Computed values

LDA gives PdCsTe in C2/m, monoclinic a density of states N(E) averaged over approximately E$_F$ ± 0.2 eV of 0.400 states/eV per atom.
WC+SOC gives the In$_2$Rh(111) surface in Fm$\bar{3}$m, cubic (t$_{film}$ = 7.2 Å) a density of states N(E) averaged over approximately E$_F$ ± 0.2 eV of 0.639 states/eV per atom.
r2SCAN predicts that the GaReSi(110) surface in P4/nmm, tetragonal (t$_{film}$ = 9.0 Å) has an average nearest-neighbor distance of 2.521 Å, a separation of the film's two opposite outermost atomic planes of 7.075 Å and a minimum atomic pair distance r$_{min}$ of 2.440 Å.
PBEsol predicts that the ZnO(110) surface in I4/m, tetragonal (t$_{film}$ = 11.6 Å) has a surface energy per unit area of 0.52 J/m^2.
BEEF-vdW gives Ag$_2$CuPd$_6$V$_3$ in Cmmm, orthorhombic an E$_{form}$ of -0.14 eV per atom.
PBEsol gives Bi substituting for Co in La2CoPtO6 in P21/c (1 in 4) (remark: doubtful) a calculated widest band gap in the vicinity of the Fermi level of 0.341 eV.
r2SCAN+SOC gives Sn$_6$AuCo in R$\bar{3}$, rhombohedral a density of states N(E) averaged over approximately E$_F$ ± 0.4 eV of 0.496 states/eV per atom.
HSE06 gives Pt-site W in PtTe in R$\bar{3}$m, rhombohedral (1 of 14 replaced) a density of states N(E) averaged over approximately E$_F$ ± 0.4 eV of 0.360 states/eV per atom.
HISS+SOC predicts that the Ni$_3$La$_2$Si$_2$(001) surface in C2/m, monoclinic (t$_{film}$ = 11.9 Å) (remark: doubtful: it includes the strain energy of another functional's geometry) has a surface energy per unit area of 1.31 J/m^2.
HSE06 gives Cl substituting for Se (next to 2 Pt and 1 Ta) in a sheet of TaPtS2Se2 (12.5% Cl) a density of states N(E) averaged over approximately E$_F$ ± 0.4 eV of 0.131 states/eV per atom.
PET-MAD-S 1.6 (machine-learned potential) gives AgTi$_2$ZrN in P4/mmm, tetragonal a Voigt–Reuss–Hill shear modulus of 60.84 GPa, a polycrystalline Young's modulus (Hill) of 161.6 GPa, an elastic constant C$_{11}$ of 247.3 GPa, an elastic constant C$_{12}$ of 147.9 GPa, an elastic constant C$_{13}$ of 86.54 GPa and an elastic constant C$_{33}$ of 273.5 GPa.
r2SCAN gives a neutral Sc interstitial in Y3ScO in Pm-3m (35-atom cell) a maximum host-atom displacement of 0.645 Å.
r2SCAN gives the BaPt$_2$GeBi(100) surface in P2$_1$/m, monoclinic (t$_{film}$ = 19.1 Å) an average nearest-neighbor distance of 2.699 Å, a separation of the film's two opposite outermost atomic planes of 17.38 Å and a minimum atomic pair distance r$_{min}$ of 2.445 Å.
HISS gives Cl-site Br in a sheet of ScOCl (1 of 8 replaced) a valence band maximum below the vacuum level of 9.29 eV.
PBEsol predicts that Nb-site Na in layered NbLiO$_2$ (1 of 8 replaced) has an energy of substitution of 3.45 eV.
HSE06 predicts that the Zn$_2$YGe$_2$(001) surface in Cmcm, orthorhombic (t$_{film}$ = 7.9 Å) (remark: doubtful: it includes the strain energy of another functional's geometry) has a surface energy per unit area of 1.08 J/m^2.